Calculated properties

PBEsol predicts that Au_Pt (site 1 of 2) in Pt3Fe (P4/mmm, no. 123) (1 in every 24 substituted) has a density of states N(E) averaged over approximately E_F ± 0.4 eV of 0.983 states/eV per atom, a net μ_spin per cell of 0.000 Bohr magnetons and a maximum atom-resolved spin moment of 3.303 Bohr magnetons.